Relaxed structures from a DFT study of these cases:
- interstitial C in Ta5N6 (P63/mcm); C takes a site of N and pushes that atom out
- a neutral N vacancy in Ta5N6 (P63/mcm)
- C trapped at a vacancy of N in Ta5N6 (P63/mcm)
- a neutral Ta vacancy in Ta5N6 (P63/mcm); the lowest of the inequivalent Ta sites
- C trapped at a vacancy of Ta in Ta5N6 (P63/mcm); the lowest of the inequivalent Ta sites, C next to 1 N, host N/Ta displaced off the lattice sites
- C migration by the interstitial mechanism in Ta5N6 (P63/mcm); at rest C takes a site of N and pushes that atom out

They can include metastable forms, forms that only their symmetry keeps from distorting, and reference structures, such as a clean host or a free molecule. Many lattices were held, and may come from another functional. Learned potentials proposed many of the starting structures, and made any amorphous part.

A perfect crystal (Ta5N6), loosely relaxed in PBEsol with the lattice free:
{"group": "P6_3/mcm", "cell": {"a": 5.171, "c": 10.35}, "sites": [["N", "12k", 0, 0.3386, 0.122], ["Ta", "4d", "1/3", "2/3", 0], ["Ta", "6g", 0, 0.3247, 0.75]]}

A perfect crystal (Ta5N6), loosely relaxed in RPBE with the lattice free:
{"group": "P6_3/mcm", "cell": {"a": 5.241, "c": 10.502}, "sites": [["N", "12k", 0, 0.3403, 0.1218], ["Ta", "4d", "1/3", "2/3", 0], ["Ta", "6g", 0, 0.3241, 0.75]]}

A perfect crystal (Ta5N6), loosely relaxed in r2SCAN+rVV10 with the lattice free:
{"group": "P6_3/mcm", "cell": {"a": 5.184, "c": 10.417}, "sites": [["N", "12k", 0, 0.3406, 0.1213], ["Ta", "4d", "1/3", "2/3", 0], ["Ta", "6g", 0, 0.3239, 0.75]]}

A perfect crystal (Ta5N6), loosely relaxed in r2SCAN with the lattice free:
{"group": "P6_3/mcm", "cell": {"a": 5.193, "c": 10.438}, "sites": [["N", "12k", 0, 0.3415, 0.1215], ["Ta", "4d", "1/3", "2/3", 0], ["Ta", "6g", 0, 0.3237, 0.75]]}

A supercell (1 C, 96 N and 80 Ta atoms), relaxed in r2SCAN:
177
Lattice="10.3869 0 0 -5.1935 8.9953 0 0 0 20.8756" pbc="T T T"
Ta 7.789 1.51 0
Ta -2.588 7.501 0
N 4.337 1.487 1.218
N 1.711 2.966 1.194
N 6.906 2.969 1.248
N -0.882 4.5 1.218
N 4.388 4.534 1.236
N 1.731 6.067 1.236
N -0.884 7.466 1.248
N 6.975 0.002 1.257
N 9.493 1.53 1.256
N -3.487 6.042 1.257
N 4.312 7.47 1.26
N -3.423 8.987 1.256
Ta 3.489 3.044 2.491
Ta 0.89 4.544 2.491
Ta 3.52 0 2.591
Ta 8.707 0.001 2.602
Ta 0.835 1.448 2.603
Ta 6.044 1.46 2.598
Ta -1.761 3.049 2.591
Ta 6.12 4.507 2.596
Ta -1.759 5.965 2.598
Ta 3.442 5.963 2.595
Ta -4.354 7.542 2.602
Ta 0.842 7.554 2.596
C 1.759 3.049 3.739
N 1.799 0.001 3.942
N -0.9 1.559 3.942
N 4.309 1.575 3.91
N 6.914 2.969 3.937
N -0.792 4.52 3.91
N 4.397 4.488 3.927
N 1.687 6.053 3.927
N -0.888 7.473 3.937
N 4.306 7.459 3.946
N 6.974 0.006 3.954
N -3.483 6.044 3.954
N 2.03 3.518 5.003
Ta 7.798 1.507 5.219
Ta 2.596 1.579 5.201
Ta 0.067 3.039 5.201
Ta 5.212 2.984 5.231
Ta -0.023 6.007 5.231
Ta 5.178 5.987 5.218
Ta -2.595 7.508 5.219
Ta 2.595 7.479 5.219
N 3.398 0.013 6.49
N 0.891 1.544 6.521
N 6.096 1.527 6.503
N -1.69 2.95 6.49
N 6.013 4.493 6.499
N -1.727 6.044 6.503
N 3.472 6.016 6.493
N 0.883 7.454 6.499
N 6.074 7.457 6.483
N 3.42 8.99 6.483
N 3.603 2.871 6.63
N 0.683 4.557 6.63
Ta 9.546 1.45 7.838
Ta 6.949 3.039 7.85
Ta 6.936 5.956 7.835
Ta -0.844 7.539 7.85
Ta 4.35 7.536 7.831
Ta -3.519 8.993 7.838
Ta 1.689 8.986 7.835
Ta 4.381 1.432 7.899
Ta 1.754 3.041 7.873
Ta -0.952 4.511 7.899
Ta 4.28 4.49 7.852
Ta 1.747 5.953 7.852
N 0.871 1.511 9.183
N 6.092 1.515 9.196
N 3.486 2.967 9.219
N 8.664 2.955 9.187
N 0.825 4.504 9.219
N 6.02 4.504 9.189
N -1.736 6.034 9.196
N 3.483 6.034 9.184
N 0.889 7.466 9.189
N 6.072 7.46 9.175
N -1.775 8.982 9.187
N 3.423 8.989 9.175
Ta 2.575 1.505 10.437
Ta 7.794 1.5 10.437
Ta 0.015 2.984 10.437
Ta 5.205 2.994 10.449
Ta -0.011 6.005 10.448
Ta 5.194 5.998 10.445
Ta -2.6 7.501 10.437
Ta 2.596 7.498 10.445
N 1.774 0.002 11.718
N -0.887 1.539 11.717
N 4.302 1.541 11.709
N 1.709 2.962 11.724
N 6.907 2.962 11.715
N -0.818 4.497 11.709
N 4.374 4.496 11.711
N 1.705 6.037 11.711
N 6.899 6.037 11.716
N -0.89 7.464 11.715
N 4.307 7.462 11.711
N 1.777 8.994 11.716
Ta 3.437 5.955 13.049
Ta 3.512 0.002 13.055
Ta 8.706 0.001 13.054
Ta 0.84 1.457 13.057
Ta 6.035 1.456 13.053
Ta -1.756 3.043 13.055
Ta 3.437 3.042 13.052
Ta 0.914 4.499 13.052
Ta 6.109 4.499 13.053
Ta -1.758 5.956 13.053
Ta -4.354 7.541 13.054
Ta 0.84 7.541 13.053
N 1.771 0 14.394
N 6.966 0 14.395
N 4.305 1.536 14.391
N 9.5 1.535 14.395
N 1.713 2.969 14.391
N 6.906 2.967 14.391
N -0.824 4.498 14.391
N 4.368 4.498 14.39
N 1.71 6.033 14.39
N 6.902 6.034 14.395
N -0.885 7.465 14.391
N 4.306 7.46 14.39
Ta 2.589 1.502 15.655
Ta 7.786 1.504 15.656
Ta 0.005 2.994 15.655
Ta 5.194 2.995 15.653
Ta -0.004 5.996 15.653
Ta 5.19 5.994 15.653
Ta -2.592 7.496 15.656
Ta 2.595 7.493 15.653
N 3.423 0.002 16.914
N 8.613 0 16.914
N 0.885 1.534 16.924
N 6.077 1.533 16.918
N -1.711 2.966 16.914
N 3.482 2.965 16.918
N 0.825 4.499 16.918
N 6.017 4.5 16.918
N -1.712 6.031 16.918
N 3.483 6.034 16.92
N -4.308 7.459 16.914
N 0.887 7.461 16.918
Ta 1.681 -0.001 18.253
Ta 6.874 0.003 18.254
Ta 4.354 1.458 18.255
Ta 9.544 1.456 18.254
Ta 1.756 3.044 18.261
Ta 6.95 3.043 18.253
Ta -0.916 4.501 18.255
Ta 4.279 4.5 18.258
Ta -3.436 5.955 18.254
Ta 1.756 5.956 18.258
Ta -0.841 7.542 18.254
Ta 4.353 7.542 18.256
N 8.609 0.008 19.595
N 0.885 1.535 19.6
N 6.081 1.542 19.592
N 3.487 2.959 19.597
N 8.672 2.961 19.588
N 0.817 4.5 19.597
N 6.014 4.501 19.597
N -1.706 6.038 19.592
N 3.484 6.036 19.597
N -4.299 7.461 19.595
N 0.89 7.459 19.597
N -1.774 8.992 19.588
Ta 2.595 1.483 20.865
Ta -0.015 2.99 20.865
Ta 5.187 2.993 20.869
Ta -0.003 5.99 20.869
Ta 5.195 6.004 20.861
Ta 2.6 7.502 20.861

A supercell (95 N and 80 Ta atoms), relaxed in r2SCAN:
175
Lattice="10.3869 0 0 -5.1935 8.9953 0 0 0 20.8756" pbc="T T T"
Ta 7.794 1.516 0.008
Ta 0.031 2.977 0.004
Ta 5.226 6.02 0.004
Ta 2.601 7.476 0.009
Ta 2.574 1.362 0.103
Ta -2.626 7.637 0.105
N 9.491 1.542 1.267
N 4.34 1.554 1.269
N 1.688 2.968 1.284
N 6.889 2.957 1.264
N -0.819 4.499 1.26
N 4.375 4.495 1.26
N 1.694 6.038 1.264
N 6.88 6.026 1.287
N -0.854 7.441 1.27
N 4.299 7.454 1.266
N 1.783 8.994 1.266
Ta -1.664 8.994 2.531
Ta 8.712 0 2.606
Ta 0.823 1.489 2.636
Ta 6.041 1.456 2.619
Ta 3.438 3.048 2.605
Ta 8.618 3.045 2.611
Ta 0.914 4.51 2.607
Ta 6.108 4.484 2.608
Ta -1.756 5.947 2.606
Ta 3.425 5.95 2.612
Ta 0.849 7.54 2.619
Ta 6.016 7.503 2.64
N 4.299 1.539 3.944
N 4.367 4.493 3.949
N -0.893 7.455 3.946
N -3.412 8.994 3.874
N 6.978 0 3.957
N 9.464 1.512 3.951
N 1.73 2.985 3.959
N 6.905 2.957 3.961
N -0.825 4.5 3.95
N -3.462 6.008 3.961
N 1.709 6.039 3.96
N 4.272 7.484 3.951
Ta 2.605 1.477 5.173
Ta 7.809 1.506 5.229
Ta -0.005 2.982 5.177
Ta 5.188 2.995 5.225
Ta -0.007 5.999 5.226
Ta 5.187 6.011 5.179
Ta -2.593 7.514 5.176
Ta 2.618 7.485 5.228
N 3.414 0.002 6.483
N 8.612 0 6.487
N 0.888 1.539 6.464
N 6.075 1.539 6.486
N -1.706 2.969 6.489
N 3.482 2.95 6.48
N 0.81 4.493 6.483
N 6.003 4.502 6.484
N -1.714 6.043 6.479
N 3.486 6.025 6.491
N -4.305 7.456 6.466
N 0.884 7.454 6.487
Ta 1.679 -0.001 7.817
Ta 6.87 -0.001 7.829
Ta -0.841 1.458 7.825
Ta 4.349 1.456 7.828
Ta 1.753 3.041 7.816
Ta 6.946 3.043 7.828
Ta -0.917 4.499 7.826
Ta 4.276 4.497 7.826
Ta 1.75 5.951 7.831
Ta 6.946 5.954 7.817
Ta -0.844 7.539 7.828
Ta 4.351 7.537 7.826
N 3.416 0 9.165
N 8.608 0 9.171
N 0.885 1.534 9.155
N 6.077 1.537 9.168
N 3.481 2.964 9.167
N 8.674 2.964 9.168
N 0.818 4.497 9.169
N 6.012 4.499 9.17
N -1.716 6.029 9.163
N 3.478 6.029 9.167
N -4.306 7.457 9.161
N 0.885 7.458 9.173
Ta 2.59 1.501 10.432
Ta 7.791 1.507 10.437
Ta 0.006 2.99 10.433
Ta 5.19 2.995 10.437
Ta -0.011 6.001 10.435
Ta 5.191 6.005 10.433
Ta -2.593 7.494 10.433
Ta 2.603 7.49 10.439
N 1.775 0 11.703
N 6.972 0.001 11.702
N -0.886 1.537 11.706
N 4.304 1.536 11.705
N 1.713 2.964 11.708
N 6.905 2.962 11.706
N -0.818 4.497 11.705
N 4.375 4.497 11.704
N -3.483 6.034 11.705
N 1.709 6.036 11.703
N -0.885 7.462 11.709
N 4.31 7.462 11.707
Ta 3.513 0.001 13.047
Ta 8.707 0 13.046
Ta 0.843 1.458 13.048
Ta 6.036 1.457 13.048
Ta -1.753 3.042 13.048
Ta 3.439 3.042 13.047
Ta 0.918 4.497 13.048
Ta 6.111 4.498 13.048
Ta -1.754 5.954 13.047
Ta 3.44 5.954 13.047
Ta -4.35 7.538 13.048
Ta 0.842 7.539 13.047
N -0.885 1.54 14.391
N 4.305 1.541 14.39
N 1.712 2.964 14.388
N 6.905 2.962 14.391
N -0.814 4.495 14.393
N 4.38 4.499 14.394
N -3.485 6.036 14.391
N 1.71 6.035 14.391
N -0.887 7.458 14.39
N 4.311 7.458 14.389
N -3.419 8.994 14.387
N 1.78 8.994 14.393
Ta 2.587 1.491 15.667
Ta 7.795 1.505 15.656
Ta 0.014 2.994 15.671
Ta 5.19 2.993 15.664
Ta -0.003 6.001 15.664
Ta 5.199 6.004 15.671
Ta -2.596 7.505 15.668
Ta 2.604 7.49 15.657
N 3.439 0.001 16.924
N 8.611 0.001 16.926
N 0.886 1.53 16.939
N 6.085 1.536 16.924
N 3.486 2.966 16.925
N 8.677 2.958 16.926
N 0.834 4.497 16.921
N 6.027 4.498 16.92
N -1.708 6.027 16.926
N 3.48 6.034 16.928
N -4.306 7.461 16.934
N 0.892 7.457 16.923
Ta 1.687 0 18.273
Ta 4.355 1.455 18.263
Ta 9.544 1.455 18.272
Ta 1.766 3.039 18.275
Ta 6.95 3.045 18.267
Ta -0.911 4.491 18.258
Ta 4.283 4.503 18.257
Ta 1.757 5.949 18.267
Ta -3.429 5.954 18.274
Ta -0.838 7.538 18.262
Ta 4.351 7.54 18.272
Ta 1.683 8.994 18.267
N 3.429 0 19.58
N 8.604 0 19.618
N 0.893 1.542 19.622
N 6.079 1.539 19.612
N 3.486 2.933 19.601
N -1.708 2.962 19.613
N 0.81 4.496 19.611
N 6.004 4.5 19.609
N 3.485 6.032 19.613
N -1.71 6.061 19.602
N -4.299 7.453 19.62
N 0.887 7.453 19.612
Ta 5.127 2.978 20.854
Ta -0.069 6.019 20.855

A supercell (1 C, 95 N and 80 Ta atoms), relaxed in r2SCAN:
176
Lattice="10.3869 0 0 -5.1935 8.9953 0 0 0 20.8756" pbc="T T T"
Ta 7.789 1.5 0.001
Ta 2.598 7.495 0.001
Ta 2.567 1.466 0.055
Ta -2.627 7.529 0.056
C 1.71 0 1.262
N 4.311 1.547 1.268
N 9.487 1.544 1.271
N 1.703 2.981 1.271
N 6.896 2.961 1.264
N -0.825 4.499 1.266
N 4.368 4.495 1.267
N 1.701 6.036 1.264
N 6.896 6.013 1.271
N -0.881 7.449 1.267
N 4.295 7.452 1.272
N 1.771 8.994 1.268
Ta 3.521 0 2.599
Ta 8.702 0 2.61
Ta 0.836 1.464 2.602
Ta 6.035 1.457 2.609
Ta 3.438 3.049 2.612
Ta 8.625 3.043 2.613
Ta 0.913 4.501 2.609
Ta 6.107 4.494 2.609
Ta -1.756 5.946 2.611
Ta 3.431 5.952 2.613
Ta 0.841 7.538 2.609
Ta 6.029 7.53 2.602
N 6.963 -0.001 3.949
N 6.902 2.963 3.949
N -0.888 7.452 3.949
N 4.304 1.544 3.951
N 9.488 1.534 3.956
N 1.718 2.971 3.953
N -0.826 4.495 3.951
N 4.368 4.499 3.951
N -3.477 6.026 3.954
N 1.707 6.034 3.951
N 4.297 7.462 3.956
N -3.412 8.994 3.963
Ta 2.591 1.506 5.215
Ta 7.785 1.498 5.221
Ta 0 2.995 5.216
Ta 5.195 3 5.215
Ta -0.001 5.994 5.215
Ta 5.191 5.999 5.216
Ta -2.598 7.488 5.216
Ta 2.593 7.498 5.221
N 3.416 0.001 6.48
N 8.611 0.001 6.49
N 0.884 1.535 6.489
N 6.077 1.535 6.49
N -1.71 2.962 6.486
N 3.483 2.962 6.487
N 0.823 4.497 6.489
N 6.017 4.5 6.488
N -1.711 6.032 6.488
N 3.482 6.033 6.487
N -4.307 7.459 6.488
N 0.884 7.459 6.489
Ta 1.681 0 7.826
Ta 6.873 0.001 7.83
Ta -0.842 1.457 7.829
Ta 4.352 1.457 7.828
Ta 1.755 3.042 7.829
Ta 6.949 3.042 7.829
Ta -0.916 4.498 7.829
Ta 4.278 4.498 7.828
Ta -3.438 5.954 7.829
Ta 1.755 5.954 7.829
Ta -0.842 7.539 7.829
Ta 4.352 7.539 7.828
N 3.418 0.001 9.167
N 8.613 0.001 9.171
N 0.885 1.534 9.168
N 6.078 1.533 9.168
N -1.71 2.963 9.17
N 3.483 2.963 9.17
N 0.822 4.499 9.171
N 6.016 4.498 9.17
N -1.712 6.031 9.168
N 3.482 6.031 9.168
N -4.306 7.46 9.17
N 0.886 7.461 9.17
Ta 2.595 1.501 10.438
Ta 7.788 1.5 10.437
Ta 0.001 2.996 10.438
Ta 5.196 2.997 10.438
Ta -0.002 5.999 10.438
Ta 5.191 5.999 10.438
Ta -2.595 7.495 10.438
Ta 2.598 7.494 10.437
N 1.774 -0.001 11.706
N 6.968 -0.001 11.706
N -0.887 1.536 11.706
N 4.306 1.535 11.706
N 1.711 2.963 11.708
N 6.905 2.965 11.708
N -0.822 4.497 11.707
N 4.371 4.497 11.706
N -3.484 6.034 11.706
N 1.71 6.033 11.706
N -0.885 7.462 11.708
N 4.308 7.462 11.708
Ta 3.512 0 13.048
Ta 8.706 0 13.048
Ta 0.842 1.456 13.048
Ta 6.034 1.457 13.047
Ta -1.756 3.042 13.048
Ta 3.438 3.042 13.048
Ta 0.916 4.498 13.048
Ta 6.109 4.498 13.047
Ta -1.756 5.954 13.048
Ta 3.438 5.954 13.047
Ta -4.351 7.54 13.047
Ta 0.841 7.539 13.047
N 1.776 -0.001 14.388
N 6.964 -0.001 14.388
N -0.887 1.536 14.39
N 4.306 1.537 14.39
N 1.713 2.962 14.388
N 6.905 2.964 14.387
N -0.821 4.497 14.391
N 4.372 4.497 14.389
N -3.483 6.036 14.389
N 1.71 6.034 14.388
N -0.886 7.461 14.389
N 4.309 7.461 14.388
Ta 2.597 1.496 15.664
Ta 7.788 1.497 15.656
Ta 0.004 2.996 15.655
Ta 5.197 2.998 15.658
Ta 0 6 15.657
Ta 5.194 5.998 15.656
Ta -2.594 7.499 15.665
Ta 2.598 7.499 15.654
N 3.426 0.001 16.931
N 8.615 0.001 16.925
N 0.886 1.536 16.926
N 6.081 1.534 16.926
N -1.708 2.959 16.921
N 3.487 2.965 16.923
N 0.828 4.499 16.919
N 6.023 4.499 16.921
N -1.708 6.03 16.926
N 3.484 6.036 16.922
N -4.306 7.459 16.925
N 0.889 7.46 16.925
Ta 1.683 0.001 18.27
Ta 6.875 0 18.265
Ta -0.839 1.458 18.265
Ta 4.353 1.457 18.265
Ta 1.762 3.044 18.265
Ta 6.951 3.042 18.265
Ta -0.912 4.495 18.259
Ta 4.282 4.501 18.259
Ta -3.431 5.952 18.266
Ta 1.758 5.954 18.265
Ta -0.841 7.539 18.266
Ta 4.355 7.539 18.265
N 3.406 0.001 19.613
N 8.614 0.001 19.608
N 0.891 1.549 19.601
N 6.078 1.534 19.608
N -1.711 2.964 19.604
N 3.491 2.961 19.601
N 0.824 4.5 19.605
N 6.016 4.498 19.606
N -1.704 6.035 19.602
N 3.481 6.031 19.603
N 6.086 7.447 19.602
N 0.887 7.461 19.608
Ta -0.007 2.997 20.872
Ta 5.178 3 20.859
Ta -0.014 5.994 20.858
Ta 5.185 5.998 20.873

A supercell (96 N and 79 Ta atoms), relaxed in r2SCAN:
175
Lattice="10.3869 0 0 -5.1935 8.9953 0 0 0 20.8756" pbc="T T T"
Ta 7.79 1.586 0.001
Ta 0.253 2.851 0
Ta 4.938 2.851 -0.002
Ta -0.076 5.952 -0.001
Ta 5.268 5.953 0
Ta 2.596 7.496 0
Ta -2.599 7.79 0.001
N 6.988 0.005 1.257
N 4.329 1.539 1.322
N -0.874 1.553 1.252
N 6.884 2.946 1.26
N 1.695 2.98 1.321
N -0.8 4.489 1.261
N 4.377 4.477 1.251
N 1.692 6.049 1.257
N -3.489 6.057 1.261
N 4.301 7.438 1.256
N -0.909 7.463 1.25
N -3.43 8.975 1.321
Ta 3.516 0.019 2.592
Ta 0.854 1.443 2.593
Ta 6.058 1.457 2.624
Ta 3.418 3.036 2.593
Ta -1.746 3.051 2.605
Ta 0.901 4.518 2.625
Ta 6.111 4.483 2.605
Ta 3.431 5.95 2.609
Ta -1.771 5.959 2.605
Ta 0.838 7.545 2.609
Ta 6.022 7.517 2.624
Ta 3.517 8.993 2.609
N 4.31 1.535 3.946
N 9.501 1.529 3.949
N 1.707 2.969 3.946
N 4.362 4.497 3.947
N -0.885 7.467 3.948
N -3.425 8.989 3.946
N 6.919 2.969 3.956
N -0.838 4.506 3.955
N 1.709 6.046 3.955
N 6.9 6.016 3.954
N 4.295 7.454 3.956
N 1.783 8.987 3.954
Ta 2.592 1.498 5.206
Ta 7.789 1.502 5.212
Ta 0.002 2.988 5.194
Ta 5.185 2.997 5.194
Ta -0.01 5.994 5.209
Ta 5.196 5.991 5.211
Ta -2.594 7.502 5.196
Ta 2.595 7.495 5.221
N 8.61 0.002 6.483
N 0.883 1.536 6.479
N 6.079 1.54 6.478
N -1.707 2.958 6.481
N 3.487 2.958 6.48
N 0.813 4.497 6.478
N 6.009 4.497 6.481
N -1.711 6.035 6.479
N 3.483 6.031 6.48
N -4.302 7.452 6.48
N 0.887 7.456 6.482
N -1.779 8.993 6.481
Ta 6.873 0 7.826
Ta 4.351 1.456 7.824
Ta 9.545 1.456 7.825
Ta 1.753 3.04 7.822
Ta 6.947 3.041 7.824
Ta -0.917 4.496 7.824
Ta 4.276 4.496 7.825
Ta 1.753 5.952 7.826
Ta 6.949 5.953 7.825
Ta -0.843 7.538 7.824
Ta 4.351 7.538 7.825
Ta -3.513 8.994 7.823
N 3.416 0.001 9.167
N 8.607 0 9.173
N 0.885 1.532 9.16
N 6.077 1.534 9.162
N 3.482 2.96 9.167
N 8.677 2.959 9.169
N 0.818 4.497 9.168
N 6.012 4.498 9.171
N -1.713 6.031 9.163
N 3.483 6.032 9.164
N -4.306 7.457 9.17
N 0.887 7.455 9.171
Ta 2.588 1.504 10.438
Ta 7.782 1.511 10.438
Ta 0.012 2.99 10.438
Ta 5.194 2.99 10.438
Ta -0.014 5.998 10.437
Ta 5.19 5.999 10.438
Ta -2.59 7.498 10.438
Ta 2.602 7.491 10.438
N 1.775 0.001 11.708
N 6.971 0.001 11.704
N -0.888 1.539 11.707
N 4.303 1.537 11.708
N 1.712 2.965 11.716
N 6.904 2.964 11.713
N -0.82 4.498 11.706
N 4.373 4.497 11.705
N 1.707 6.037 11.703
N 6.901 6.035 11.705
N -0.887 7.462 11.713
N 4.307 7.46 11.711
Ta 8.705 0.002 13.05
Ta 0.839 7.54 13.049
Ta 3.511 0.001 13.052
Ta 0.84 1.458 13.053
Ta 6.034 1.458 13.051
Ta -1.756 3.043 13.051
Ta 3.438 3.042 13.052
Ta 0.915 4.498 13.051
Ta 6.109 4.498 13.051
Ta -1.757 5.955 13.051
Ta 3.438 5.955 13.05
Ta -4.353 7.541 13.05
N 6.969 0.001 14.394
N -0.892 1.544 14.397
N 4.305 1.541 14.395
N 1.708 2.964 14.396
N 6.902 2.961 14.396
N -0.819 4.496 14.395
N 4.378 4.496 14.396
N -3.487 6.04 14.394
N 1.706 6.035 14.393
N -0.891 7.457 14.398
N 4.308 7.46 14.396
N -3.416 8.993 14.396
Ta 2.595 1.503 15.669
Ta 7.787 1.508 15.666
Ta 0.01 3.001 15.681
Ta 5.19 2.992 15.68
Ta -0.004 5.995 15.663
Ta 5.199 5.996 15.665
Ta -2.599 7.503 15.682
Ta 2.597 7.497 15.655
N 0.878 1.533 16.929
N 6.074 1.529 16.927
N 3.486 2.968 16.929
N 8.662 2.969 16.92
N 0.829 4.499 16.927
N 6.03 4.508 16.921
N -1.709 6.015 16.92
N 3.481 6.045 16.919
N -4.31 7.465 16.928
N 0.898 7.454 16.921
N -1.771 8.992 16.929
N 3.408 8.989 16.921
Ta 1.676 0.018 18.283
Ta 4.337 1.443 18.283
Ta 9.521 1.457 18.251
Ta 1.773 3.035 18.282
Ta 6.938 3.051 18.271
Ta -0.919 4.483 18.27
Ta 4.29 4.518 18.251
Ta 1.76 5.95 18.267
Ta -3.424 5.958 18.271
Ta -0.83 7.517 18.251
Ta 4.353 7.545 18.266
Ta 1.675 8.993 18.267
N 8.591 0.006 19.618
N 0.863 1.538 19.554
N 6.066 1.552 19.625
N -1.692 2.945 19.615
N 3.496 2.978 19.554
N 0.814 4.477 19.624
N 5.993 4.49 19.615
N 3.498 6.048 19.619
N -1.706 6.056 19.615
N 0.892 7.438 19.619
N -4.286 7.463 19.624
N -1.766 8.973 19.553

A supercell (1 C, 96 N and 79 Ta atoms), relaxed in r2SCAN:
176
Lattice="10.3869 0 0 -5.1935 8.9953 0 0 0 20.8756" pbc="T T T"
Ta 4.946 2.857 0.006
Ta 5.312 5.947 0.017
Ta 2.613 7.487 0.003
Ta 0.094 3.193 0.235
N -1.006 7.561 1.225
N 6.985 0.034 1.256
N -0.925 1.62 1.301
N 4.286 1.566 1.331
N 6.865 2.966 1.27
N 4.363 4.498 1.252
N -0.893 4.637 1.333
N -3.517 6.12 1.284
N 1.656 6.112 1.273
N 4.293 7.462 1.258
N 1.665 3.057 1.371
N 1.69 0.053 1.468
Ta 8.682 0.04 2.624
Ta 3.474 0.065 2.635
Ta 6.03 1.493 2.634
Ta 3.388 3.079 2.607
Ta 8.59 3.098 2.647
Ta 6.076 4.518 2.621
Ta -1.818 6.032 2.607
Ta 3.407 5.989 2.615
Ta 0.815 7.599 2.616
Ta 0.806 1.515 2.657
Ta 0.869 4.596 2.674
Ta 5.985 7.561 2.664
N 1.719 0.038 4.008
N 6.949 0.028 3.962
N 4.287 1.574 3.963
N 9.466 1.58 3.979
N 1.681 3.027 3.992
N 6.883 3.002 3.974
N 4.332 4.527 3.959
N -0.876 4.554 3.995
N 6.871 6.048 3.974
N 1.689 6.1 3.967
N -0.902 7.511 3.953
N 4.266 7.488 3.968
Ta 2.573 1.528 5.223
Ta 7.763 1.526 5.223
Ta -0.022 3.034 5.237
Ta 5.162 3.03 5.207
Ta -0.04 6.039 5.228
Ta 5.168 6.018 5.219
Ta -2.612 7.528 5.204
Ta 2.577 7.526 5.224
N 3.401 0.021 6.486
N 8.598 0.025 6.49
N 0.871 1.561 6.49
N 6.063 1.561 6.487
N 3.474 2.982 6.496
N 8.66 2.978 6.497
N 0.803 4.527 6.491
N 5.995 4.518 6.49
N -1.726 6.057 6.498
N 3.468 6.055 6.491
N 0.874 7.483 6.496
N 6.07 7.468 6.49
Ta 1.671 0.011 7.832
Ta 6.865 0.014 7.835
Ta 4.344 1.47 7.829
Ta 9.536 1.469 7.831
Ta 1.746 3.056 7.835
Ta 6.939 3.054 7.833
Ta -0.926 4.512 7.837
Ta 4.268 4.509 7.835
Ta 1.746 5.968 7.83
Ta 6.941 5.966 7.827
Ta -0.851 7.553 7.837
Ta 4.343 7.551 7.833
N 3.417 0.004 9.166
N 8.609 0.003 9.172
N 0.884 1.538 9.167
N 6.077 1.54 9.168
N -1.713 2.966 9.178
N 3.479 2.966 9.175
N 0.815 4.5 9.174
N 6.01 4.501 9.174
N -1.713 6.037 9.172
N 3.481 6.038 9.17
N -4.307 7.464 9.171
N 0.885 7.461 9.182
Ta 2.596 1.488 10.436
Ta 7.79 1.5 10.44
Ta 0.008 2.983 10.444
Ta 5.19 2.982 10.437
Ta -0.005 5.989 10.44
Ta 5.204 5.996 10.434
Ta -2.594 7.495 10.442
Ta 2.607 7.492 10.437
N 4.318 1.516 11.695
N 9.508 1.52 11.702
N 6.916 2.946 11.704
N 1.722 2.95 11.7
N -0.815 4.481 11.698
N 4.38 4.481 11.69
N 1.719 6.021 11.688
N 6.915 6.011 11.692
N -0.875 7.449 11.703
N 4.318 7.449 11.697
N -3.414 8.98 11.705
N 1.787 8.982 11.703
Ta 0.858 1.434 13.039
Ta 6.052 1.434 13.042
Ta 3.452 3.018 13.036
Ta 0.933 4.473 13.032
Ta 6.125 4.471 13.03
Ta -1.737 5.926 13.032
Ta 3.454 5.93 13.029
Ta -4.337 7.513 13.038
Ta 0.857 7.516 13.041
Ta -1.664 8.976 13.039
Ta 3.529 8.974 13.041
Ta -1.735 3.019 13.053
N -0.865 1.511 14.394
N 4.317 1.521 14.37
N 1.727 2.931 14.371
N 6.918 2.93 14.388
N -0.785 4.451 14.381
N 4.389 4.455 14.369
N 1.735 6.006 14.374
N 6.917 6.001 14.368
N -0.863 7.4 14.377
N 4.331 7.423 14.375
N -3.391 8.957 14.378
N 1.797 8.967 14.387
Ta 0.041 5.909 15.646
Ta 5.221 5.942 15.64
Ta 2.634 7.462 15.644
Ta 2.606 1.458 15.674
Ta 7.816 1.467 15.663
Ta 0.071 2.933 15.69
Ta 5.202 2.955 15.654
Ta -2.555 7.453 15.657
N -1.595 8.965 16.802
N 6.118 1.509 16.913
N 3.497 2.929 16.929
N 8.695 2.921 16.92
N 0.885 4.433 16.938
N 6.045 4.458 16.902
N -1.67 5.932 16.86
N 3.509 6.008 16.912
N 0.967 7.407 16.883
N 6.058 7.368 16.854
N 3.454 8.963 16.911
N 0.921 1.484 17
Ta -3.363 8.833 18.052
Ta 4.406 1.422 18.234
Ta 4.306 4.486 18.245
Ta -3.392 5.895 18.23
Ta -0.744 7.454 18.157
Ta 4.376 7.516 18.244
Ta -0.827 1.446 18.268
Ta 1.78 2.984 18.344
Ta 6.96 3.026 18.261
Ta -0.88 4.444 18.257
Ta 1.79 5.913 18.267
Ta 1.73 8.971 18.253
N -1.577 8.873 19.37
N 8.623 0.004 19.627
N 6.08 1.539 19.619
N 3.509 2.949 19.561
N -1.709 2.964 19.615
N 0.807 4.527 19.641
N 6 4.474 19.613
N -1.686 6.045 19.55
N 3.523 6.047 19.619
N -4.242 7.366 19.554
N 0.92 7.435 19.585
C 1.563 0.875 19.825
N 0.63 1.765 19.826
Ta -0.167 6.12 20.843
Ta -2.737 8.162 20.787
Ta 7.787 1.604 20.874
